Relaxed structures from a DFT study of these cases:
- an O vacancy with added 2 H near the interface of GeO2 on Ge(001)
- an O vacancy near the interface of GeO2 on Ge(001)

They can include metastable forms and reference structures, such as a clean host or a free molecule. Learned potentials proposed many of the starting structures, and made any amorphous part.

A periodic cell (Ge124H8O62, charge +1, net moment 1 μB), relaxed in r2SCAN:
194
Lattice="11.3532 0 0 0 11.3532 0 0.4811 -0.3806 28.5721" pbc="T T T"
H 4.345 9.267 0.044
O 4.982 4.854 0.08
O 5.945 0.356 0.523
O 3.143 2.836 0.814
O 8.563 8.276 0.767
H 11.125 5.439 0.991
Ge 7.236 1.329 1.259
Ge 2.048 7.435 1.281
Ge 9.764 9.495 1.283
Ge 1.943 1.67 1.439
Ge 4.276 4.038 1.48
Ge 10.156 4.377 1.505
Ge 7.407 7.139 1.546
Ge 3.855 9.186 1.471
Ge 0.191 8.394 2.628
Ge 0.158 2.781 2.75
Ge 2.949 5.642 2.747
Ge 3.031 11.187 2.693
Ge 8.626 11.205 2.654
Ge 5.906 2.758 2.771
Ge 5.728 8.368 2.83
Ge 8.686 5.62 2.959
Ge 4.475 1.261 4.129
Ge 10.072 1.282 4.087
Ge 1.505 9.881 4.128
Ge 7.182 9.87 4.143
Ge 1.541 4.214 4.18
Ge 10.176 7.053 4.215
Ge 7.239 4.162 4.257
Ge 4.401 6.921 4.26
Ge 3.009 2.734 5.524
Ge 8.689 2.707 5.584
Ge 2.949 8.431 5.567
Ge 8.663 8.466 5.558
Ge 0.107 11.261 5.584
Ge 5.84 11.262 5.642
Ge 5.809 5.539 5.686
Ge 0.17 5.605 5.661
Ge 1.558 1.34 6.957
Ge 7.265 1.324 7.037
Ge 4.384 4.114 7.049
Ge 10.081 4.155 7.01
Ge 7.259 7.023 6.989
Ge 4.385 9.833 7
Ge 10.052 9.859 7.029
Ge 1.582 7.02 7.052
Ge 2.962 -0.082 8.4
Ge 0.159 2.744 8.426
Ge 8.656 5.594 8.416
Ge 5.823 8.418 8.424
Ge 8.658 -0.086 8.484
Ge 5.828 2.724 8.465
Ge 2.989 5.576 8.468
Ge 11.482 8.429 8.45
Ge 4.371 1.312 9.847
Ge 7.239 4.193 9.841
Ge 1.57 9.851 9.838
Ge 10.1 1.339 9.869
Ge 1.555 4.154 9.87
Ge 4.422 7.006 9.867
Ge 10.061 6.997 9.859
Ge 7.22 9.833 9.869
Ge 5.751 -0.125 11.271
Ge 11.522 -0.1 11.281
Ge 2.979 2.737 11.305
Ge 8.678 2.801 11.258
Ge 5.819 5.577 11.299
Ge 11.49 5.584 11.283
Ge 2.997 8.446 11.278
Ge 8.645 8.416 11.3
Ge 7.172 1.376 12.553
Ge 1.594 1.275 12.728
Ge 4.37 4.187 12.727
Ge 10.096 4.183 12.733
Ge 1.571 7.019 12.663
Ge 7.211 7.003 12.72
Ge 10.112 9.831 12.687
Ge 4.364 9.846 12.78
Ge 8.598 -0.024 13.909
Ge 5.784 2.705 14.082
Ge 11.545 2.714 14.114
Ge 8.674 5.635 14.138
Ge 11.569 8.414 14.145
Ge 2.944 5.631 14.152
Ge 5.768 8.388 14.182
Ge 2.951 -0.11 14.286
Ge 10.031 1.269 15.384
Ge 7.208 4.151 15.412
Ge 7.288 9.889 15.357
Ge 4.452 1.302 15.639
Ge 1.579 4.147 15.555
Ge 10.143 7.023 15.57
Ge 4.286 7.041 15.684
Ge 1.55 9.779 15.767
Ge 8.847 2.923 16.739
Ge 9.126 8.975 16.661
Ge 5.692 5.406 16.81
Ge 10.886 10.816 16.763
Ge 5.973 -0.146 16.884
Ge 11.275 5.312 16.924
Ge 3.305 3.067 16.982
O 9.912 4.23 17.224
Ge 2.956 8.421 17.399
O 4.564 4.202 17.475
H 6.868 0.721 17.77
H 6.425 6.005 18.007
O 8.312 8.686 18.226
O 10.949 0.325 18.331
O 8.317 2.311 18.317
H 0.432 5.624 18.313
Ge 4.66 9.939 18.488
O 2.595 2.709 18.563
O 2.006 7.413 18.598
O 3.83 -0.024 19.233
O 10.548 7.546 19.51
H 5.433 6.925 19.589
O 1.083 9.719 19.608
Ge 0.877 8 19.834
Ge 9.108 8.551 19.778
Ge 8.465 3.129 19.851
O 7.127 4.291 19.874
O 5.658 9.413 19.851
Ge 11.164 10.894 19.873
O 10.074 3.776 20.018
Ge 2.925 3.216 20.207
O 4.24 4.388 20.348
O 9.691 10.088 20.393
Ge 6.118 7.846 20.585
O 1.496 4.032 20.78
O 7.876 7.887 20.803
Ge 4.097 0.354 20.915
O 0.411 0.719 20.979
O 8.236 1.944 21.115
Ge 5.834 4.483 21.056
O 3.198 1.814 21.208
O 5.795 0.614 21.277
Ge 11.204 3.894 21.35
O 1.238 7.598 21.496
O 6.096 6.078 21.745
O 3.547 10.349 21.875
Ge 6.795 1.785 22.088
O 10.861 5.414 22.098
O 6.024 3.331 22.335
O 5.59 8.307 22.324
O 10.865 2.721 22.59
Ge 11.414 1.069 22.658
Ge 0.392 6.735 22.789
Ge 4.451 9.498 23.096
O 10.225 -0.058 23.211
Ge 6.119 6.769 23.482
O 10.392 7.551 23.579
O 1.464 0.966 23.694
O 7.274 1.324 23.68
O 3.548 2.913 23.756
O 7.766 6.135 23.768
O 4.556 5.99 23.932
O 1.65 6.292 23.928
O 3.271 8.592 23.981
H 3.93 3.713 24.141
O 5.193 10.711 24.089
Ge 3.179 6.928 24.526
Ge 6.729 -0.029 24.617
Ge 2.205 2.249 24.63
Ge 9.252 6.648 24.596
O 8.077 10.214 24.623
O 6.077 8.042 24.768
Ge 9.666 10.983 24.849
O 1.042 3.516 24.888
O 10.168 5.262 25.14
O 10.643 9.702 25.495
H 9.617 0.875 25.712
Ge 11.324 4.294 26.003
O 8.703 7.598 25.976
O 2.834 1.5 26.075
O 6.486 0.6 26.232
Ge 6.992 7.897 26.246
O 3.101 6.822 26.273
O 1.789 10.095 26.57
O 10.431 3.005 26.805
Ge 11.571 9.405 26.914
O 6.312 6.489 27.037
O 11.788 7.684 27.048
Ge 2.657 0.14 27.123
O 0.989 5.059 27.219
O 6.697 9.294 27.251
Ge 1.786 6.621 27.439
Ge 5.952 10.868 27.483
O 8.104 4.333 27.608
O 4.214 10.848 27.565
Ge 9.354 3.229 28.18
Ge 6.911 5.433 28.299
O 10.774 9.952 28.382
O 1.737 0.65 28.524
O 8.61 1.649 28.474

A periodic cell (Ge124H8O62), relaxed in r2SCAN:
194
Lattice="11.3532 0 0 0 11.3532 0 0.4811 -0.3806 28.5721" pbc="T T T"
O 4.972 4.855 0.093
H 4.33 9.261 0.057
O 5.932 0.386 0.518
O 3.134 2.843 0.814
O 8.552 8.271 0.777
H 11.102 5.453 1.004
Ge 7.231 1.331 1.281
Ge 2.046 7.435 1.308
Ge 9.755 9.489 1.298
Ge 1.934 1.675 1.434
Ge 4.266 4.039 1.496
Ge 10.146 4.386 1.532
Ge 3.844 9.189 1.486
Ge 7.399 7.14 1.575
Ge 0.178 8.398 2.635
Ge 3.014 11.196 2.692
Ge 8.616 11.201 2.659
Ge 0.153 2.783 2.753
Ge 5.896 2.765 2.776
Ge 2.944 5.638 2.761
Ge 5.715 8.372 2.841
Ge 8.675 5.629 2.982
Ge 4.455 1.274 4.135
Ge 10.056 1.29 4.092
Ge 1.489 9.892 4.133
Ge 1.526 4.221 4.193
Ge 10.163 7.066 4.235
Ge 7.166 9.878 4.157
Ge 7.219 4.172 4.272
Ge 4.384 6.93 4.275
Ge 2.993 2.744 5.525
Ge 5.82 -0.075 5.635
Ge 8.671 2.717 5.581
Ge 2.931 8.444 5.565
Ge 8.646 8.48 5.562
Ge 11.443 11.274 5.584
Ge 0.153 5.613 5.663
Ge 5.79 5.55 5.694
Ge 7.242 1.341 7.038
Ge 1.538 1.356 6.962
Ge 10.056 4.17 7.013
Ge 7.237 7.042 6.997
Ge 4.363 9.855 6.998
Ge 10.031 9.875 7.037
Ge 4.36 4.129 7.057
Ge 1.56 7.036 7.054
Ge 2.942 -0.065 8.392
Ge 11.487 2.764 8.416
Ge 8.633 5.611 8.41
Ge 5.797 8.445 8.413
Ge 11.461 8.443 8.443
Ge 8.631 -0.066 8.475
Ge 5.808 2.742 8.457
Ge 2.963 5.596 8.462
Ge 4.349 1.334 9.842
Ge 7.213 4.216 9.84
Ge 1.545 9.872 9.833
Ge 10.068 1.366 9.861
Ge 1.522 4.177 9.868
Ge 4.391 7.039 9.856
Ge 10.034 7.015 9.858
Ge 7.192 9.857 9.868
Ge 11.489 -0.075 11.25
Ge 8.653 2.828 11.248
Ge 5.726 -0.098 11.262
Ge 2.953 2.762 11.279
Ge 5.79 5.618 11.27
Ge 11.456 5.604 11.278
Ge 8.617 8.438 11.282
Ge 2.964 8.467 11.268
Ge 7.147 1.408 12.55
Ge 1.551 1.308 12.695
Ge 4.333 4.24 12.687
Ge 10.059 4.211 12.741
Ge 1.53 7.045 12.665
Ge 7.184 7.027 12.711
Ge 10.08 9.862 12.663
Ge 4.332 9.871 12.77
Ge 8.587 0.005 13.888
Ge 5.755 2.789 14.024
Ge 11.521 2.739 14.093
Ge 2.906 5.651 14.133
Ge 8.628 5.663 14.142
Ge 11.512 8.446 14.127
Ge 2.894 -0.084 14.236
Ge 5.743 8.418 14.161
Ge 7.265 9.93 15.337
Ge 10.016 1.296 15.377
Ge 7.161 4.185 15.437
Ge 4.363 1.417 15.517
Ge 1.529 4.18 15.555
Ge 10.086 7.068 15.578
Ge 4.269 7.049 15.653
Ge 1.497 9.806 15.74
Ge 5.899 0.007 16.7
Ge 8.826 2.946 16.712
Ge 9.088 9.027 16.689
Ge 5.636 5.433 16.843
Ge 10.854 10.843 16.77
Ge 11.222 5.349 16.905
Ge 3.249 3.097 16.977
O 9.856 4.273 17.236
Ge 2.924 8.429 17.31
O 4.494 4.236 17.495
H 6.747 0.817 17.681
H 6.318 6.054 18.067
Ge 4.598 10.035 18.215
O 8.346 2.265 18.281
H 0.411 5.65 18.285
O 8.331 8.778 18.308
O 10.908 0.3 18.367
O 2.607 2.625 18.564
O 2.053 7.431 18.577
H 6.748 9.383 18.853
O 3.805 -0.087 19.204
O 5.896 9.465 19.334
O 10.608 7.543 19.444
O 1.118 9.725 19.627
Ge 8.493 3.045 19.83
Ge 0.926 8 19.82
O 7.12 4.161 19.892
Ge 9.161 8.485 19.85
Ge 11.17 10.867 19.9
O 10.085 3.727 20.024
Ge 2.937 3.084 20.224
O 4.248 4.254 20.39
Ge 6.166 7.406 20.504
O 9.745 10.02 20.482
O 1.514 3.891 20.822
O 7.956 7.765 20.841
Ge 4.154 0.228 20.879
O 0.397 0.714 20.996
O 8.302 1.815 21.061
Ge 5.84 4.306 21.1
O 5.869 0.46 21.183
O 3.253 1.678 21.217
Ge 11.209 3.837 21.363
O 1.253 7.575 21.485
O 6.157 5.867 21.831
O 3.681 10.152 21.765
Ge 6.869 1.606 22.033
O 10.903 5.383 22.07
O 6.042 3.111 22.331
O 5.684 8.172 22.35
O 10.829 2.692 22.621
Ge 11.397 1.044 22.678
Ge 0.425 6.699 22.783
Ge 4.542 9.361 23.066
O 10.229 -0.099 23.237
Ge 6.153 6.735 23.526
O 7.375 1.152 23.618
O 10.43 7.514 23.586
O 1.468 0.945 23.686
O 3.519 2.931 23.732
O 7.803 6.114 23.819
O 1.686 6.245 23.913
O 4.592 5.943 23.989
O 3.311 8.542 23.977
O 5.23 10.655 24.006
H 3.9 3.725 24.13
Ge 3.204 6.886 24.544
Ge 6.759 -0.138 24.602
Ge 2.211 2.223 24.625
Ge 9.29 6.636 24.628
O 8.112 10.112 24.677
O 6.101 8.014 24.821
O 1.034 3.466 24.919
Ge 9.683 10.925 24.877
O 10.208 5.247 25.16
O 10.702 9.667 25.497
H 9.615 0.813 25.745
O 2.878 1.447 26.037
Ge 11.34 4.267 26.038
O 8.745 7.577 26.017
O 6.489 0.547 26.191
O 3.102 6.801 26.289
Ge 7.032 7.885 26.287
O 1.816 10.051 26.612
O 10.43 2.992 26.836
Ge 11.592 9.371 26.942
Ge 2.676 0.118 27.125
O 6.335 6.485 27.073
O 11.795 7.649 27.077
O 1.02 5.026 27.243
O 6.737 9.284 27.294
Ge 1.803 6.596 27.472
Ge 5.973 10.854 27.486
O 8.098 4.32 27.632
O 4.234 10.826 27.556
Ge 9.353 3.224 28.211
Ge 6.913 5.422 28.338
O 10.771 9.936 28.388
O 1.746 0.667 28.502
O 8.616 1.642 28.495

A periodic cell (Ge124H8O62), relaxed in r2SCAN:
194
Lattice="11.3532 0 0 0 11.3532 0 0.4811 -0.3806 28.5721" pbc="T T T"
O 4.978 4.819 0.096
H 4.296 9.321 0.051
O 5.776 0.562 0.538
O 3.136 2.803 0.814
O 8.566 8.211 0.763
H 11.133 5.412 1.016
Ge 7.193 1.35 1.292
Ge 2.017 7.43 1.284
Ge 9.746 9.459 1.293
Ge 1.962 1.622 1.46
Ge 4.255 4.009 1.5
Ge 10.164 4.348 1.524
Ge 3.841 9.168 1.485
Ge 7.432 7.1 1.635
Ge 0.169 8.378 2.647
Ge 8.574 11.165 2.634
Ge 0.151 2.726 2.745
Ge 2.916 5.612 2.736
Ge 3.034 11.159 2.732
Ge 5.89 2.762 2.813
Ge 5.713 8.337 2.842
Ge 8.714 5.579 3.012
Ge 10.039 1.237 4.076
Ge 1.492 9.852 4.149
Ge 4.472 1.236 4.164
Ge 1.522 4.173 4.185
Ge 7.162 9.836 4.164
Ge 7.231 4.143 4.297
Ge 4.369 6.886 4.261
Ge 10.188 7.026 4.258
Ge 2.989 2.698 5.529
Ge 8.673 2.662 5.588
Ge 2.929 8.391 5.573
Ge 8.645 8.429 5.566
Ge 11.429 11.228 5.581
Ge 5.781 5.514 5.691
Ge 0.166 5.556 5.678
Ge 5.828 11.226 5.66
Ge 1.531 1.301 6.96
Ge 10.061 4.109 7.021
Ge 7.232 6.988 6.998
Ge 4.366 9.79 7.011
Ge 10.035 9.82 7.04
Ge 7.255 1.284 7.056
Ge 4.364 4.075 7.055
Ge 1.573 6.975 7.068
Ge 11.488 2.698 8.426
Ge 8.625 5.545 8.407
Ge 5.798 8.373 8.429
Ge 11.461 8.38 8.444
Ge 2.935 11.225 8.39
Ge 5.807 2.682 8.458
Ge 2.974 5.529 8.473
Ge 8.641 11.222 8.489
Ge 4.349 1.263 9.837
Ge 7.214 4.144 9.845
Ge 1.55 9.799 9.838
Ge 10.08 1.294 9.88
Ge 1.531 4.105 9.87
Ge 10.028 6.948 9.85
Ge 4.404 6.95 9.88
Ge 7.201 9.782 9.871
Ge 5.729 11.177 11.249
Ge 2.958 2.683 11.282
Ge 8.645 2.748 11.254
Ge 5.798 5.518 11.305
Ge 11.451 5.531 11.258
Ge 2.97 8.387 11.27
Ge 8.615 8.356 11.289
Ge 11.498 11.195 11.27
Ge 7.143 1.314 12.554
Ge 1.525 6.958 12.647
Ge 1.573 1.224 12.709
Ge 4.342 4.114 12.724
Ge 10.055 4.143 12.725
Ge 7.192 6.946 12.729
Ge 10.077 9.777 12.677
Ge 4.357 9.782 12.76
Ge 8.573 -0.084 13.899
Ge 5.77 2.652 14.08
Ge 11.496 2.651 14.063
Ge 2.923 5.581 14.111
Ge 11.52 8.351 14.123
Ge 2.931 -0.189 14.236
Ge 8.63 5.567 14.154
Ge 5.741 8.326 14.177
Ge 9.994 1.23 15.37
Ge 7.284 9.821 15.361
Ge 1.514 4.101 15.488
Ge 7.113 4.138 15.451
Ge 4.458 1.173 15.608
Ge 10.104 6.974 15.585
Ge 4.324 6.892 15.657
Ge 1.534 9.708 15.712
Ge 8.794 2.884 16.707
Ge 9.149 8.968 16.679
Ge 10.918 10.794 16.722
Ge 3.16 2.876 16.857
Ge 11.239 5.253 16.903
Ge 5.968 11.094 16.923
Ge 5.837 5.507 17.041
O 9.877 4.173 17.23
Ge 2.954 8.326 17.28
O 4.452 4.109 17.404
H 6.83 0.648 17.803
O 11.067 0.31 18.293
O 8.354 2.229 18.321
H 0.43 5.561 18.283
O 8.398 8.837 18.309
H 4.396 4.16 18.405
O 2.5 2.56 18.484
Ge 4.622 9.755 18.47
O 2.037 7.361 18.562
H 6.699 6.846 18.813
O 3.926 -0.15 19.261
O 10.636 7.601 19.49
O 1.234 9.73 19.612
O 7.192 4.331 19.74
Ge 8.492 3.122 19.806
Ge 0.975 8.011 19.81
Ge 9.246 8.646 19.831
Ge 11.329 10.925 19.845
O 4.275 4.169 19.948
O 5.373 8.922 19.863
O 10.098 3.775 20.003
Ge 2.851 3.077 20.116
Ge 6.471 7.56 20.128
O 9.874 10.155 20.452
O 1.526 4.005 20.742
Ge 5.8 4.585 20.788
Ge 4.133 0.301 20.925
O 8.007 8.044 20.894
O 0.542 0.774 20.953
O 3.219 1.769 21.183
O 8.195 2.071 21.172
O 5.781 6.278 21.218
O 5.812 0.674 21.279
Ge 11.224 3.905 21.33
O 1.288 7.619 21.489
O 3.558 10.356 21.929
Ge 6.703 1.951 22.074
O 10.915 5.436 22.067
O 5.919 3.524 22.155
Ge 11.506 1.091 22.635
O 10.907 2.729 22.57
O 5.708 8.477 22.58
Ge 0.438 6.758 22.773
O 10.333 -0.052 23.181
Ge 4.459 9.571 23.197
O 10.441 7.577 23.581
O 1.537 1.029 23.697
O 7.069 1.588 23.724
O 7.713 6.412 23.689
Ge 6.131 7.192 23.737
O 3.54 3.006 23.774
O 1.712 6.308 23.891
O 4.672 6.186 23.961
O 3.256 8.689 24.106
O 5.109 10.887 24.145
H 4.017 3.715 24.223
O 8.038 10.412 24.462
Ge 6.669 0.136 24.606
Ge 9.249 6.73 24.585
Ge 3.196 6.997 24.55
Ge 2.215 2.319 24.668
Ge 9.643 -0.255 24.789
O 1.005 3.552 24.896
O 10.073 5.256 25.061
O 6.082 8.261 25.145
H 9.617 1.033 25.586
O 10.46 9.78 25.568
Ge 11.247 4.329 25.978
O 8.754 7.608 26.028
O 2.839 1.603 26.134
O 6.553 0.653 26.273
O 3.101 6.743 26.279
O 1.686 10.258 26.408
Ge 7.108 7.991 26.519
O 10.379 3.027 26.782
O 0.485 7.763 26.883
Ge 11.544 9.478 26.876
Ge 2.692 0.153 27.078
O 0.86 5.134 27.205
O 6.381 6.582 27.244
O 4.245 10.738 27.339
Ge 1.746 6.653 27.422
O 6.936 9.431 27.496
Ge 5.978 10.92 27.507
O 8.092 4.33 27.636
Ge 9.344 3.222 28.201
Ge 6.926 5.396 28.421
O 10.822 9.918 28.415
O 1.821 0.542 28.541
O 8.611 1.64 28.512

A periodic cell (Ge124H8O62, charge +1, net moment 1 μB), relaxed in r2SCAN:
194
Lattice="11.3532 0 0 0 11.3532 0 0.4811 -0.3806 28.5721" pbc="T T T"
H 4.341 9.249 0.049
O 4.978 4.852 0.091
O 5.947 0.37 0.525
O 3.133 2.847 0.82
O 8.554 8.273 0.78
H 11.111 5.454 1.006
Ge 7.236 1.331 1.271
Ge 2.044 7.43 1.292
Ge 9.758 9.491 1.288
Ge 1.932 1.675 1.426
Ge 4.269 4.041 1.49
Ge 10.148 4.386 1.518
Ge 3.846 9.183 1.474
Ge 7.4 7.136 1.562
Ge 0.184 8.395 2.634
Ge 0.151 2.785 2.75
Ge 3.018 11.192 2.685
Ge 8.623 11.205 2.662
Ge 5.9 2.762 2.777
Ge 2.944 5.645 2.76
Ge 5.718 8.373 2.836
Ge 8.678 5.625 2.975
Ge 4.458 1.271 4.124
Ge 10.061 1.292 4.089
Ge 1.492 9.892 4.126
Ge 7.17 9.878 4.146
Ge 1.529 4.22 4.183
Ge 10.165 7.064 4.223
Ge 7.223 4.172 4.266
Ge 4.39 6.931 4.269
Ge 2.996 2.744 5.527
Ge 8.675 2.717 5.586
Ge 2.934 8.445 5.567
Ge 8.649 8.478 5.563
Ge 0.095 11.273 5.586
Ge 5.823 11.276 5.637
Ge 0.158 5.615 5.663
Ge 5.795 5.551 5.696
Ge 7.244 1.341 7.034
Ge 1.542 1.355 6.959
Ge 10.062 4.172 7.009
Ge 7.241 7.041 6.994
Ge 4.366 9.854 6.995
Ge 10.034 9.876 7.031
Ge 4.364 4.13 7.053
Ge 1.564 7.037 7.051
Ge 2.946 -0.064 8.4
Ge 11.492 2.764 8.423
Ge 8.639 5.612 8.417
Ge 5.801 8.445 8.42
Ge 11.463 8.445 8.45
Ge 8.634 -0.067 8.482
Ge 5.811 2.743 8.465
Ge 2.967 5.596 8.469
Ge 4.351 1.335 9.844
Ge 7.217 4.217 9.84
Ge 1.548 9.873 9.834
Ge 10.07 1.367 9.861
Ge 1.526 4.178 9.87
Ge 4.393 7.041 9.857
Ge 10.039 7.018 9.86
Ge 7.195 9.857 9.87
Ge 5.729 -0.097 11.274
Ge 11.491 -0.074 11.261
Ge 2.955 2.762 11.293
Ge 8.655 2.828 11.259
Ge 5.795 5.62 11.28
Ge 11.461 5.606 11.289
Ge 8.62 8.438 11.295
Ge 2.967 8.468 11.281
Ge 7.151 1.407 12.558
Ge 1.554 1.306 12.703
Ge 4.338 4.242 12.691
Ge 10.062 4.213 12.746
Ge 1.535 7.045 12.672
Ge 7.186 7.031 12.719
Ge 10.086 9.859 12.67
Ge 4.335 9.873 12.776
Ge 8.59 0.002 13.903
Ge 5.759 2.789 14.04
Ge 11.523 2.741 14.109
Ge 2.913 5.651 14.149
Ge 11.519 8.444 14.142
Ge 8.631 5.664 14.157
Ge 5.745 8.419 14.178
Ge 2.895 -0.083 14.253
Ge 10.018 1.296 15.384
Ge 7.162 4.19 15.447
Ge 7.263 9.932 15.35
Ge 4.364 1.418 15.526
Ge 1.532 4.184 15.564
Ge 10.088 7.07 15.589
Ge 4.27 7.055 15.666
Ge 1.5 9.806 15.752
Ge 5.899 0.01 16.715
Ge 8.827 2.944 16.728
Ge 9.086 9.028 16.706
Ge 10.854 10.847 16.785
Ge 5.641 5.437 16.863
Ge 11.227 5.351 16.925
Ge 3.248 3.097 16.995
O 9.866 4.267 17.233
Ge 2.927 8.433 17.332
O 4.495 4.239 17.498
H 6.753 0.828 17.685
H 6.317 6.057 18.088
Ge 4.6 10.043 18.237
O 8.35 2.261 18.291
H 0.412 5.644 18.307
O 8.329 8.769 18.318
O 10.913 0.303 18.375
O 2.605 2.626 18.574
O 2.049 7.429 18.58
H 6.747 9.386 18.868
O 3.802 -0.079 19.214
O 10.609 7.542 19.443
O 5.897 9.473 19.35
O 1.117 9.724 19.623
Ge 8.492 3.041 19.846
Ge 0.925 8.001 19.829
O 7.116 4.154 19.894
Ge 9.162 8.48 19.863
Ge 11.172 10.866 19.91
O 10.084 3.725 20.029
Ge 2.932 3.085 20.238
O 4.25 4.248 20.392
Ge 6.168 7.4 20.514
O 9.745 10.018 20.484
O 1.51 3.901 20.822
Ge 4.148 0.233 20.894
O 7.96 7.76 20.853
O 0.396 0.715 21.002
O 8.301 1.81 21.072
Ge 5.84 4.302 21.106
O 5.862 0.469 21.189
O 3.237 1.677 21.228
Ge 11.207 3.84 21.37
O 1.253 7.578 21.493
O 6.157 5.866 21.832
O 3.678 10.15 21.769
Ge 6.867 1.607 22.045
O 10.898 5.388 22.071
O 6.046 3.115 22.342
O 5.682 8.169 22.352
O 10.832 2.696 22.628
Ge 11.392 1.045 22.684
Ge 0.422 6.7 22.789
Ge 4.54 9.357 23.069
O 10.218 -0.097 23.237
Ge 6.152 6.733 23.529
O 7.374 1.149 23.628
O 10.429 7.516 23.593
O 1.459 0.938 23.695
O 3.528 2.914 23.73
O 7.8 6.112 23.825
O 1.682 6.242 23.919
O 4.593 5.939 23.991
O 3.309 8.538 23.979
O 5.226 10.653 24.01
H 3.919 3.699 24.137
Ge 3.204 6.881 24.541
Ge 6.755 -0.142 24.607
Ge 2.216 2.214 24.624
Ge 9.289 6.634 24.629
O 8.11 10.108 24.69
O 6.098 8.016 24.821
O 1.052 3.47 24.919
Ge 9.679 10.928 24.878
O 10.207 5.244 25.16
O 10.713 9.677 25.493
H 9.61 0.813 25.749
O 2.882 1.437 26.038
Ge 11.344 4.263 26.028
O 8.746 7.575 26.021
O 6.481 0.543 26.196
O 3.1 6.797 26.29
Ge 7.033 7.886 26.282
O 1.831 10.03 26.633
O 10.436 2.984 26.827
Ge 11.594 9.37 26.937
Ge 2.678 0.112 27.125
O 6.333 6.485 27.067
O 11.784 7.647 27.088
O 1.01 5.022 27.247
O 6.728 9.276 27.302
Ge 1.794 6.591 27.459
Ge 5.971 10.85 27.489
O 8.101 4.316 27.623
O 4.233 10.842 27.596
Ge 9.357 3.221 28.194
Ge 6.916 5.42 28.321
O 10.771 9.939 28.384
O 1.741 0.671 28.499
O 8.62 1.641 28.49
